First-principles data

compound  case  functional  remark  result
interstitial O at the asymmetric 35.4° grain boundary (1 -4 1)/(-11 -4 5) (Σ27) in fcc Cu  site ranked 2 of 91 from the most stable by a learned potential, 1.23 solute atoms per nm²  r²SCAN + Landauer transport  this method missed its lab check on pure metals' clean boundaries  specific resistance added to the clean boundary's 0.128 fΩ m²; specific resistance 0.295 fΩ m²; mean electron reflection probability 25.0 %; Landauer conductance per area 0.8477 ×10¹⁵ S/m²
interstitial-C-containing asymmetric Σ27 GB in bcc Mo, planes (1 4̄ 1)/(1̄1 4̄ 5), misorientation angle 35.4°  ML-potential energy ranking 50 of 67 (1 = lowest energy), solute loading 0.79 atoms per nm²  LAK + Landauer transport  the same calculation in r2SCAN missed its lab check on pure metals' clean boundaries  specific resistance added to the clean boundary's 0.072 fΩ m²; specific resistance 1.07 fΩ m²; mean electron reflection probability (incident from the (1 -4 1) grain) 56.1 %; mean electron reflection probability (incident from the (-11 -4 5) grain) 55.2 %; Landauer conductance per area 0.5212 ×10¹⁵ S/m²
Sn at the (11-21)[1-100] symmetric tilt grain boundary in hcp Ru  substituting for Ru, 4.77 solute atoms per nm²  PBEsol + Landauer transport  the same calculation in r2SCAN missed its lab check on pure metals' clean boundaries; the solute changed the boundary's structure; may not be converged  specific resistance added to the clean boundary's 0.31 fΩ m²; specific resistance 0.708 fΩ m²; mean electron reflection probability 52.5 %; Landauer conductance per area 0.7421 ×10¹⁵ S/m²